Calculated properties

Formula & Symmetry & Case & Method & Remark & Result \\
\hline
SrPtGa$_3$ & #15 & - & r²SCAN & - & density of states within about 0.4 eV of the Fermi level 0.318 states/eV per atom \\
Sc$_3$CoIn$_3$Ge$_2$ & #157 & Al$_{Ge}$ center, substitution level 1/6 & HSE & - & density of states within about 0.4 eV of the Fermi level 0.264 states/eV per atom \\
TiRh$_5$As & #123 & Ru$_{Rh}$ center (11-fold site), substitution level 1/20 & r2SCAN+SOC & doubtful: the average over energy may be far from the value at the Fermi level itself, and can even change the other way & density of states within about 0.4 eV of the Fermi level 0.783 states/eV per atom \\
double perovskite Ba$_2$DySbO$_6$ & - & Mo$_{Sb}$ center, substitution level 1/4 & GGA-PBEsol & doubtful: the run may have ended in a false, metastable or unconverged electronic or spin state & density of states within about 0.4 eV of the Fermi level 0.516 states/eV per atom; largest spin moment on one atom 4.788 μB \\
BaSr$_3$Cu$_2$ & #12 & Au$_{Cu}$ center (site 2 of 2), substitution level 1/12 & HISS & - & density of states within about 0.4 eV of the Fermi level 0.711 states/eV per atom \\
Ti$_3$MoGa$_2$ & #123 & Al$_{Ga}$ center, substitution level 1/8 & HSE & - & density of states within about 0.4 eV of the Fermi level 0.406 states/eV per atom \\
Ag$_5$InSn & #123 & Sn$_{Ag}^{0}$ center (12-fold site), 28-atom simulation cell & r2SCAN+SOC & doubtful & density of states within about 0.4 eV of the Fermi level 0.319 states/eV per atom \\
TbAgCu$_4$ & #216 & Pt$_{Ag}$ center, substitution level 1/4 & r²SCAN & - & density of states within about 0.4 eV of the Fermi level 0.838 states/eV per atom; spin polarisation near the Fermi level -46.71 %; net spin moment of the cell 25.25 μB; largest spin moment on one atom 6.078 μB \\
fluorite-type neptunium dihydride & - & Hf$_{Np}$ center, substitution level 1/16 & GGA-PBEsol & not the ground state & density of states within about 0.4 eV of the Fermi level 1.396 states/eV per atom; spin polarisation near the Fermi level 76.09 %; net spin moment of the cell 57.63 μB; largest spin moment on one atom 2.906 μB \\
YPd2Si2 & I4/mmm & - & HSE12s & - & density of states within about 0.4 eV of the Fermi level 0.371 states/eV per atom \\
CrFe$_2$PtPd$_2$ & #12 & - & r²SCAN & - & density of states within about 0.4 eV of the Fermi level 0.842 states/eV per atom; spin polarisation near the Fermi level -4.29 %; largest spin moment on one atom 3.187 μB \\
Pd$_2$AgTe$_4$ & #141 & Se$_{Te}$ center, substitution level 1/16 & r²SCAN & - & density of states within about 0.4 eV of the Fermi level 0.536 states/eV per atom \\